{"compound": "(110)-oriented Si₂N₂O surface", "space_group": "Cmc2₁", "system": "slab thickness = 4.7 Å", "method": "r2SCAN", "electron affinity [eV]": 3.02}
{"compound": "Y₂Zn₁₇", "space_group": "R3̄m", "method": "LDA", "calculated band gap [eV]": 0.00}
{"compound": "TaNbTiN3", "space_group": "P3", "system": "neutral Ta vacancy, 36-atom cell", "method": "PBEsol", "mean outward shift of the defect site's first shell of neighbours [Å]": 0.090, "largest shift of a host atom [Å]": 0.154}
{"compound": "Fe₇Co", "space_group": "Im3̄m", "system": "neutral Fe on the Co site (Fe_Co), 32-site supercell", "method": "PBE", "mean outward shift of the defect site's first shell of neighbours [Å]": 0.007, "largest shift of a host atom [Å]": 0.007}
{"compound": "LaYAl₄", "space_group": "F4̄3m", "system": "La-site Zr (Zr_La), 1 out of 4", "method": "PET-OMat-S (machine-learned potential)", "substitution energy [eV]": 0.19}
{"compound": "(001)-oriented Ta₂WSi₆ surface", "space_group": "C222", "system": "slab thickness = 19.6 Å", "method": "PBE", "density of states within about 0.2 eV of the Fermi level [states/eV per atom]": 0.490}
{"compound": "Na3LiSb2Nb2O12", "space_group": "R3", "method": "PBE", "bulk modulus [GPa]": 128}
{"compound": "(100)-oriented Sc₅InN₆ surface", "space_group": "C2/m", "system": "slab thickness = 4.8 Å", "method": "TPSS", "work function [eV]": 3.31}
{"compound": "Ga2AlAs3", "space_group": "Cmc21", "system": "(110) surface, 11.8 Å film", "method": "PBEsol", "surface energy [J/m2]": 0.66}
{"compound": "3R-GaSe", "system": "Se-site Br (Br_Se) (site 2 of 2), 7.14% Br-doped, under -1.5% (0001) epitaxial strain", "method": "optB88-vdW", "remark": "doubtful", "net spin moment of the cell [μB]": 0.000, "largest spin moment on one atom [μB]": 0.000}
{"compound": "(101̄0)-oriented Na₂ThF₆ surface", "space_group": "P6̄2m", "system": "slab thickness = 15.6 Å", "method": "r2SCAN", "ionization energy [eV]": 8.26}
{"compound": "(010)-oriented CaBAs surface", "space_group": "C2/m", "system": "slab thickness = 7.1 Å", "method": "PBEsol", "work function [eV]": 3.40}
{"compound": "ScGaIn₂O₆", "space_group": "R3", "method": "WC", "remark": "doubtful: it includes the strain energy of another functional's geometry", "energy of mixing from ScInO3 and GaInO3 in the R-3 structure [meV/atom]": 13.56}
{"compound": "Ag₂P₂Te₃S₃", "space_group": "Cm", "method": "PET-OMat-S (machine-learned potential)", "formation energy [eV/atom]": -0.02}
{"compound": "(010)-oriented TiW₅ surface", "space_group": "Cmmm", "system": "slab thickness = 20.2 Å", "method": "PBE", "mean distance to the nearest neighbour [Å]": 2.713, "distance between the film's outermost nuclei [Å]": 17.92, "shortest distance between two atoms [Å]": 2.669}
{"compound": "InGaAsP", "space_group": "Pmm2", "system": "neutral Ga-site vacancy (V_Ga) (site 2 of 3), supercell size: 24 atoms, reference: pure elements", "method": "optB86b-vdW", "remark": "doubtful: it includes the strain energy of another functional's geometry", "formation energy [eV]": 3.50}
{"compound": "byströmite (MgSb₂O₆)", "system": "(100) facet, slab thickness = 9.4 Å", "method": "r2SCAN+D4", "remark": "doubtful: it includes the strain energy of another functional's geometry", "surface energy [J/m2]": 1.69}
{"compound": "InAlN₂", "space_group": "P3m1", "system": "neutral N-site vacancy (V_N) (next to 3 Al and 1 In), 36-site supercell", "method": "PBE", "calculated widest gap near the Fermi level [eV]": 1.509, "calculated gap between filled and empty levels [eV]": 0.000, "lab value": "Al0.5In0.5N (alloy, wurtzite, P63mc): optical gap = 2.56 eV (film, sputtered on sapphire, degenerate n-type 10^20-10^21 cm-3, Burstein-Moss shifted)"}
{"compound": "Cd2SeTe", "space_group": "P3m1", "method": "PBEsol", "lattice constant a [Å]": 4.448, "lattice constant c [Å]": 7.277}
{"compound": "Ga₂SeS", "space_group": "Cm", "system": "2D sheet, 4L", "method": "r2SCAN+D3(BJ)", "remark": "doubtful", "ionization energy [eV]": 5.37}
{"compound": "In2GaP3", "space_group": "I-4m2", "system": "(100) surface, 6.1 Å film", "method": "r2SCAN", "electron affinity [eV]": 4.75}
{"compound": "(112̄0)-oriented Ag₅In₃ surface", "space_group": "P3̄m1", "system": "slab thickness = 7.8 Å", "method": "PBE", "surface energy [J/m2]": 0.47}
{"compound": "IrNi₂Cu", "space_group": "Pmmm", "method": "PBE", "bulk modulus [GPa]": 209}
{"compound": "α-quartz SiO₂", "space_group": "P3₁21", "system": "O-site N (N_O), 1 out of 18", "method": "WC", "net spin moment of the cell [μB]": 1, "largest spin moment on one atom [μB]": 0.817}